HSE06 gives interstitial H near SiO2-covered polar faces of GaN (3.6 Å into the amorphous SiO2 from interface 2, the N face, (000-1), of GaN against SiO2, bonded to 1 O at charge +1, bonded to 1 Ga at charge -1) (remark: one site in one model; includes a wider rearrangement of the stack; this method missed its lab check; includes rebonding) a mass-weighted displacement ΔQ between the charge states (+1/-1) of 15.6 amu^½ Å. HSE06 predicts that Rh on Zn's site in wurtzite ZnO in P63mc (net spin 2 μB at charge +1 and 3 μB at charge 0) (remark: a lower electronic state was found; one vibration describes it poorly; from an extrapolated curve; such barriers missed their lab check, and real ones can be far lower) has a Marcus capture barrier (electron capture at charge +1) of 0.05 eV, a classical capture barrier from the configuration-coordinate curves (hole capture at charge 0) of 0.03 eV and a Marcus capture barrier (hole capture at charge 0) of 0.01 eV. LAK on r²SCAN geometries gives a Ga atom (neighbours O at 1.84, 1.85, 1.89 and 1.92 Å; nearest metal Ga at 3.14 Å; 4.67 Å from the defect) at an O vacancy (charge +1; the missing O was bonded to 2 Ga and 1 Zn; nearest metals Ga at 1.9 Å, Zn at 1.9 Å, Ga at 2.5 Å, Zn at 3.0 Å and Ga at 3.4 Å) in a-GaZnO (Ga:Zn = 1:1) (remark: a learned potential made the glass; this form is never the stable one in HSE06) a net s spin on the atom (in its PAW sphere) of 0.001 electrons, a net p spin on the atom (in its PAW sphere) of 0.002 electrons and a net d spin on the atom (in its PAW sphere) of 0.001 electrons. LDA gives Si-doped monoclinic Hf0.5Zr0.5O2 (P21/c) with 6.25% of cation sites substituted (clamped to the polar phase's (111) plane at -2% biaxial strain, in its own lowest orientation, one quasi-random Hf15Zr15Si2O64 cell) (remark: not checked against measurements; the monoclinic phase is strongly distorted) an energy relative to the polar Pca21 film of -14.9 meV per formula unit. RPBE ΔSCF on r²SCAN+rVV10 geometries predicts that an S atom (in F3S; bonded to 3 F, and to Co of the surface) of reacted SF6 (split into F3S (on Co) and 3 × F (on Si)) on pristine CoSi2(111) terminated by a complete Si–Co–Si triple layer (coverage 0.91 per nm²) (remark: its lab check passed, but had no case like this; other products may be lower) has a core-level S 2p3/2 binding energy (from the Fermi level, calibrated to one measured line) of 167.32 eV. r²SCAN ΔSCF on r²SCAN+rVV10 geometries gives a C atom (in C2H2; bonded to H and C, and to O of the surface) of reacted C2H2 (turned into C2H3O (with OH from the slab, on Al)) on amorphous Al2O3 with 7.2 OH groups/nm² (coverage 0.90 per nm²) (remark: one small patch, and a learned potential made the glass; the surface is metastable, as it has a lower form; other products may be lower) a core-level C 1s binding energy (from the vacuum level of the adsorbate-free surface, calibrated to one measured line) of 290.97 eV. PBE0-D3(BJ)//ωB97X-D3(BJ) gives the gas-phase ion-pair formation e⁻ + Ti(CH2SiMe3)Cl3 → Ti(CH2SiMe3)Cl2⁺ (rearranged) + Cl⁻ + e⁻ (remark: not checked against measurements) a thermochemical threshold energy at 0 K of 7.34 eV. r²SCAN+rVV10 predicts that the reaction OH* + EtSH → SEt* + H2O (surface group's replacement) on low-cristobalite SiO2(101) with 4.9 single silanol groups per square nanometre (1.63 nm² cell) (remark: not checked against measurements) has an adsorption energy before reaction (negative if bound) of -0.64 eV, a reaction energy (from the separated reactants to the separated products) of 0.42 eV, a reaction energy (from the separated reactants to the separated products, at the best site found) of 0.35 eV, a reaction energy (from the separated reactants to the adsorbed products, before desorption) of -0.14 eV and a desorption energy of the gaseous product of 0.56 eV.